Simulation summary

Formula & System & Method & Remark & Threshold recoil energy [eV] & Ratio of the threshold recoil energy to the frozen-atom removal energy \\
\hline
clean Ge(100)-p(2×2) buckled-dimer surface after addition of 1.6 HF per nm² & recoil ejection of GeF from the surface, kick along the outward normal to the group GeF as a whole, which has 3 Ge-Ge bonds to the surface and whose Ge lies 1.68 Å below the highest atom, 1.28 nm² cell at 0 K & r²SCAN molecular dynamics & this method missed its lab check on differences between elements' cohesive energies; a weaker kick sends it skimming sideways, and might free it in the end; the threshold for a recoil of one of its atoms alone could be quite different & 6.41 & 1.30 \\
Si(110), with one H on each top Si atom, then modified (added HF: 2.4 per nm²) & recoil ejection of SiF3 from the surface, kick along the outward normal to the group SiF3 as a whole, which has 1 Si-Si bond to the surface and whose Si lies 0.95 Å below the highest atom, 1.25 nm² cell at 0 K & r²SCAN molecular dynamics & this method missed its lab check on differences between elements' cohesive energies; the threshold for a recoil of one of its atoms alone could be quite different & 5.17 & 1.67 \\